* additional Cl atom in a-TiSi, in one cell, at the highest saddle of the easiest endless path, with nearby atoms Ti 2.27, Ti 2.32, Ti 2.34, Ti 2.51, Si 2.60 Å away, without zero-point energy: r²SCAN (remark: not checked against measurements; a site's energy may be too low, if the glass itself settled; a most stable site has a host atom moved to another place, and a lower one may have been missed; for H in metallic glasses such barriers are mostly above the measured ones; a learned potential made the glass) Ea for diffusion 2.94 eV
* additional Cl atom in a-Ta50N32O18, in one cell, at the highest saddle of the easiest endless path, with nearby atoms Ta 2.30, Ta 2.33, Ta 2.45, N 2.48, N 2.62, Ta 2.65, Ta 2.90 Å away, without zero-point energy: RPBE on rescaled r2SCAN geometries (remark: not checked against measurements; a cell of the glass isn't fully settled; the settled glass's own saddles weren't calculated, which makes the barrier unsure; a most stable site has a host atom moved to another place, and a lower one may have been missed; an unconverged hop may be higher; for H in metallic glasses such barriers are mostly above the measured ones; a learned potential made the glass) Ea for diffusion 4.61 eV
* an extra S atom in amorphous Ti37Al27C36, in one cell, at the highest saddle of the easiest endless path, with nearby atoms Al 2.23, Al 2.33, Al 2.36, Ti 2.39, Ti 2.66 Å away, without zero-point energy: RPBE on rescaled r2SCAN geometries (remark: not checked against measurements; the glass itself settled at a site, which makes this unsure; a most stable site has a host atom moved to another place, and a lower one may have been missed; for H in metallic glasses such barriers are mostly above the measured ones; a learned potential made the glass) Ea for diffusion 2.06 eV
* additional O atom in a-Ta50N32O18, in one cell, at the highest saddle of the easiest endless path, with nearby atoms Ta 1.94, Ta 2.01, Ta 2.10 Å away, without zero-point energy: r²SCAN (remark: not checked against measurements; a most stable site has a host atom moved to another place, and a lower one may have been missed; exchange with the host's own atoms wasn't searched, and may be easier; for H in metallic glasses such barriers are mostly above the measured ones; a learned potential made the glass) Ea for diffusion 2.59 eV
* an extra He atom in amorphous Ti37Al27C36, in one cell, at the highest saddle of the easiest endless path, with nearby atoms Al 2.14, Al 2.15, Al 2.20, C 2.24, C 2.35, Ti 2.51, Ti 2.53, Ti 2.95, Ti 3.17, Ti 3.20 Å away, without zero-point energy: RPBE on rescaled r2SCAN geometries (remark: not checked against measurements; a site's energy may be too low, if the glass itself settled; a cell of the glass isn't fully settled; the settled glass's own saddles weren't calculated, which makes the barrier unsure; a most stable site has a host atom moved to another place, and a lower one may have been missed; for H in metallic glasses such barriers are mostly above the measured ones; a learned potential made the glass) Ea for diffusion 1.14 eV
* an extra S atom in amorphous Ti35Si22N43, mean over cells, without zero-point energy: RPBE on rescaled r2SCAN geometries (remark: not checked against measurements; a site's energy may be too low, if the glass itself settled; a most stable site has a host atom moved to another place, and a lower one may have been missed; the glass itself settled at a site, which makes this unsure; the glass itself settled at a saddle, which makes this unsure; for H in metallic glasses such barriers are mostly above the measured ones; a learned potential made the glass) Ea for diffusion 3.21 eV
* additional C atom in a-Ti42Si8N50, in one cell, at the highest saddle of the easiest endless path, with nearby atoms N 1.33, Ti 2.09, Ti 2.15, Ti 2.22 Å away, without zero-point energy: r²SCAN (remark: not checked against measurements; a most stable site has a host atom moved to another place, and a lower one may have been missed; for H in metallic glasses such barriers are mostly above the measured ones; a learned potential made the glass) Ea for diffusion 3.30 eV
* an extra F atom in amorphous Ta4N, in one cell, at the highest saddle of the easiest endless path, with nearby atoms Ta 2.15, Ta 2.17, Ta 2.23, Ta 2.30 Å away, without zero-point energy: PBEsol on rescaled r2SCAN geometries (remark: not checked against measurements; a most stable site has a host atom moved to another place, and a lower one may have been missed; for H in metallic glasses such barriers are mostly above the measured ones; a learned potential made the glass) Ea for diffusion 1.59 eV
* an extra B atom in amorphous WN, in one cell, at the highest saddle of the easiest endless path, with nearby atoms N 1.46, W 2.07, W 2.15, W 2.39 Å away, without zero-point energy: RPBE on rescaled r2SCAN geometries (remark: not checked against measurements; a most stable site has a host atom moved to another place, and a lower one may have been missed; an unconverged hop may be higher; for H in metallic glasses such barriers are mostly above the measured ones; a learned potential made the glass) Ea for diffusion 3.21 eV
* additional C atom in a-Ta50N32O18, mean over cells, without zero-point energy: r²SCAN (remark: not checked against measurements; a most stable site has a host atom moved to another place, and a lower one may have been missed; a cell of the glass isn't fully settled; the settled glass's own saddles weren't calculated, which makes the barrier unsure; leaves out a cell with no converged saddle; for H in metallic glasses such barriers are mostly above the measured ones; a learned potential made the glass) Ea for diffusion 3.61 eV
* additional F atom in a-Ir45Ta55, mean over cells, without zero-point energy: RPBE on rescaled r2SCAN geometries (remark: not checked against measurements; a site's energy may be too low, if the glass itself settled; a most stable site has a host atom moved to another place, and a lower one may have been missed; the search's rougher settings may have chosen the wrong site or path; an unconverged hop may be higher; for H in metallic glasses such barriers are mostly above the measured ones; a learned potential made the glass) Ea for diffusion 2.20 eV
* additional N atom in a-Ti35Si22N43, in one cell, at the highest saddle of the easiest endless path, with nearby atoms Si 1.71, Ti 1.92, Ti 2.15 Å away, without zero-point energy: RPBE on rescaled r2SCAN geometries (remark: not checked against measurements; a most stable site has a host atom moved to another place, and a lower one may have been missed; exchange with the host's own atoms wasn't searched, and may be easier; for H in metallic glasses such barriers are mostly above the measured ones; a learned potential made the glass) Ea for diffusion 2.84 eV
* additional S atom in a-WSi2, in one cell, at the highest saddle of the easiest endless path, with nearby atoms Si 2.11, Si 2.13, W 2.31 Å away, without zero-point energy: r²SCAN (remark: not checked against measurements; a most stable site has a host atom moved to another place, and a lower one may have been missed; for H in metallic glasses such barriers are mostly above the measured ones; a learned potential made the glass) Ea for diffusion 3.35 eV
* additional N atom in a-Ru70Ta30, in one cell, at the highest saddle of the easiest endless path, with nearby atoms Ru 1.97, Ru 2.00, Ru 2.01, Ru 2.09, Ta 2.13, Ta 2.59 Å away, without zero-point energy: RPBE on rescaled r2SCAN geometries (remark: not checked against measurements; the glass itself settled at a site, which makes this unsure; a most stable site has a host atom moved to another place, and a lower one may have been missed; for H in metallic glasses such barriers are mostly above the measured ones; a learned potential made the glass) Ea for diffusion 1.45 eV
* additional C atom in a-TaC, mean over cells, without zero-point energy: r²SCAN (remark: not checked against measurements; the glass itself settled at a site, which makes this unsure; a cell of the glass isn't fully settled; the settled glass's own saddles weren't calculated, which makes the barrier unsure; a most stable site has a host atom moved to another place, and a lower one may have been missed; the chain of hops may not join up in DFT; exchange with the host's own atoms wasn't searched, and may be easier; for H in metallic glasses such barriers are mostly above the measured ones; a learned potential made the glass) Ea for diffusion 3.24 eV
* additional C atom in a-Ta50C25N25, mean over cells, without zero-point energy: PBEsol on rescaled r2SCAN geometries (remark: not checked against measurements; a most stable site has a host atom moved to another place, and a lower one may have been missed; one hop may have a higher saddle; exchange with the host's own atoms wasn't searched, and may be easier; for H in metallic glasses such barriers are mostly above the measured ones; a learned potential made the glass) Ea for diffusion 3.10 eV
* additional Cl atom in a-Mo2C, in one cell, at the highest saddle of the easiest endless path, with nearby atoms Mo 2.22, Mo 2.29, Mo 2.29, Mo 2.48, Mo 2.62 Å away, without zero-point energy: RPBE on rescaled r2SCAN geometries (remark: not checked against measurements; a site's energy may be too low, if the glass itself settled; a most stable site has a host atom moved to another place, and a lower one may have been missed; an unconverged hop may be higher; for H in metallic glasses such barriers are mostly above the measured ones; a learned potential made the glass) Ea for diffusion 4.07 eV